Computed values

Formula	System	Theory	Remark	Result
clean α-Al2O3(0001)	Si atom (in Cl2HSi; bonded to H and 2 Cl, and to O of the surface) of reacted SiHCl3 (split into Cl2HSi (on Al and O) and Cl (on Al)), coverage = 0.73/nm2	PBEsol ΔSCF on r2SCAN+rVV10 geometries	not checked against measurements; other products may be lower	Si 2p3/2 XPS chemical shift with respect to Si bound to H and 3 Cl in gas-phase SiHCl3 -1.10 eV
β-Si3N4(0001) with 6.0 NH2 and 6.0 NH per nm²	Si atom (in H7HfIN3Si; bonded to 2 H, N and I) of the adsorbed product of the step Hf-N-H* + SiH2I2 → Hf-N-SiH2I* + HI (earlier: HfCl4 binds at N-H and loses Cl as HCl, then NH3 replaces the grafted group's Cl with NH2, releasing HCl (three times)), coverage 0.67 per nm²	PBEsol ΔSCF on r2SCAN+rVV10 geometries	not checked against measurements; the product may have lower forms	ΔBE(Si 2p3/2) vs. Si bonded to 2 H and 2 I in SiH2I2(g) -3.06 eV
bare wurtzite ZnO(10-10)	Si atom (in C3H9Si; bonded to 3 C, and to O of the surface) of the adsorbed product of the step SiMe3(NMe2) → SiMe3* + NMe2*, coverage 0.75 per nm²	HSE06 ΔSCF on r2SCAN+rVV10 geometries	not checked against measurements; the product may have lower forms	Si 2p3/2 core-level shift relative to Si bonded to N and 3 C in gas-phase SiMe3(NMe2) 0.51 eV
pristine NiAl(110)	Si atom (in C6H18N3Si; bonded to 3 N, and to Ni of the surface) of reacted SiH(NMe2)3 (split into C6H18N3Si (on Al and Ni) and H (on Ni)), coverage = 1.08/nm2	r2SCAN ΔSCF on r2SCAN+rVV10 geometries	not checked against measurements; other products may be lower	core-level Si 2p3/2 binding-energy shift (relative to Si bonded to H and 3 N in gaseous SiH(NMe2)3, after adding the adsorbate-free surface's work function) -0.32 eV; initial-state part of the Si 2p3/2 shift (relative to Si bonded to H and 3 N in gaseous SiH(NMe2)3, after adding the adsorbate-free surface's work function) 2.33 eV; final-state (screening) part of the Si 2p3/2 shift (relative to Si bonded to H and 3 N in gaseous SiH(NMe2)3, after adding the adsorbate-free surface's work function) -2.65 eV
HfO2(-111) (monoclinic, clean surface)	Si atom (in Cl4Si2; bonded to 2 Cl and Si, and to O of the surface; one of 2 alike) of reacted Si2Cl6 (split into Cl4Si2 (on Hf and O) and 2 × Cl (on Hf)), coverage = 0.76/nm2	PBEsol ΔSCF on r2SCAN+rVV10 geometries	not checked against measurements; other products may be lower	Si 2p3/2 BE shift (reference: Si attached to Si and 3 Cl in Si2Cl6 vapor) -1.18 eV
uncovered (111) face of copper	Si atom (in CH3Cl2Si; bonded to C and 2 Cl, and to Cu of the surface) of reacted SiMeCl3 (split into CH3Cl2Si (on Cu) and Cl (on Cu)), coverage = 1.14/nm2	PBEsol ΔSCF on r2SCAN+rVV10 geometries	not checked against measurements; other products may be lower	core-level Si 2p3/2 binding-energy shift (relative to Si bonded to C and 3 Cl in gaseous SiMeCl3, after adding the adsorbate-free surface's work function) -3.21 eV
uncovered (110) face of molybdenum	Si atom (bonded to H and 3 Cl) of intact adsorbed SiHCl3, coverage = 0.89/nm2	RPBE ΔSCF on r2SCAN+rVV10 geometries	not checked against measurements; at best metastable, as a reacted form is lower	Si 2p3/2 binding energy shift vs. gaseous SiHCl3 (reference Si bonded to H and 3 Cl) after adding the work function of the surface without the adsorbate -2.07 eV
uncovered (0001) face of ruthenium	Si atom (in SiH; bonded to H, and to 3 Ru of the surface) of reacted SiH2 (split into SiH (on Ru) and H (on Ru)), coverage = 0.99/nm2	r2SCAN ΔSCF on r2SCAN+rVV10 geometries	not checked against measurements; other products may be lower	ΔBE(Si 2p3/2) vs. Si bonded to 2 H in gas-phase SiH2, after adding the work function Φ of the adsorbate-free surface -4.48 eV; Si 2p3/2 BE shift due to initial-state effects, relative to Si with bonds to 2 H in SiH2 vapor, with the adsorbate-free surface's WF added 0.07 eV; screening contribution to the Si 2p3/2 binding energy shift with respect to Si bound to 2 H in gaseous SiH2, with the work function of the adsorbate-free surface added -4.55 eV